Calculated properties

crystal  method  remark  O-H bond length in the transition state (breaking bond) [Å]  imaginary frequency of the transition state (magnitude, rigid slab) [cm⁻¹]  q_ads(TS), net Bader charge [e]  E_ZPE(TS) − E_ZPE(IS) [eV]
the reaction OH* → H* + O* on Mo(111)  rev-vdW-DF2  -  1.35  1430  -1.02  -0.19
RuO₃(OH)(ads) → RuO₄(ads) + H(ads) on the Ru(10-11) surface  rev-vdW-DF2  the barrier may be far too high, as the path may not begin at the reactant's lowest pose  1.45  1237  -2.24  -0.23
MoSi₂(10-11) surface reaction MoO(OH)Cl₂* → MoO₂Cl₂* + H* (hexagonal crystal structure, Si-terminated slab)  rev-vdW-DF2  -  1.35  1385  -2.31  -0.18